Simulation summary

Task: estimate the r2SCAN result for a substitutional gold impurity at the tantalum site in rock-salt tantalum carbide (Fm-3m) (remark: not checked against measurements).
Answer: isotropic principal value of the elastic dipole (positive if it expands the crystal) 9.2 eV

Task: estimate the PBEsol result for a substitutional tin impurity in fcc cobalt (remark: the same calculation in RPBE missed its lab check).
Answer: isotropic principal value of the elastic dipole (positive if it expands the crystal) 12.1 eV

Q: What does HSE06 give for a substitutional palladium impurity at the gallium site in cubic gallium arsenide (lowest-energy configuration for each charge state) (remark: the spin is unsure)?
A: The isotropic principal value of the elastic dipole (positive if it expands the crystal) (charge 0) is 0.0 eV.

Task: estimate the RPBE result for a substitutional magnesium impurity in bcc iron (Im-3m) (remark: this method missed its lab check).
Answer: isotropic principal value of the elastic dipole (positive if it expands the crystal) 7.5 eV

Task: estimate the HSE06 result for beryllium in an interstitial position in 3C-gallium phosphide (in the most stable geometry along its diffusion pathway) (remark: not checked against measurements).
Answer: isotropic principal value of the elastic dipole (positive if it expands the crystal) (charge +2, Fermi level at the valence band top) 5.1 eV

Q: What does r2SCAN give for ruthenium in an interstitial position in cubic zinc sulfide (in the most stable geometry along its diffusion pathway) (remark: not checked against measurements)?
A: The isotropic principal value of the elastic dipole (positive if it expands the crystal) (charge 0) is 6.4 eV.

Task: estimate the RPBE result for a substitutional lithium impurity in bcc niobium (remark: the same calculation in PBEsol missed its lab check).
Answer: isotropic principal value of the elastic dipole (positive if it expands the crystal) -2.5 eV

Q: What does HSE06 give for a substitutional palladium impurity at the indium site in zinc-blende indium phosphide (F-43m) (lowest-energy configuration for each charge state) (remark: the spin is unsure)?
A: The isotropic principal value of the elastic dipole (positive if it expands the crystal) (charge 0) is -5.2 eV.